Task: estimate the r²SCAN result for Y2CuSe (R-3m).
Answer: density of states within about 0.4 eV of the Fermi level 0.697 states/eV per atom

Task: estimate the HSE result for monoclinic Co4WV3Ge4 (Pm).
Answer: density of states within about 0.4 eV of the Fermi level 0.341 states/eV per atom and energy of mixing from VCoGe and WCoGe in the Pnma structure -8.216 meV/atom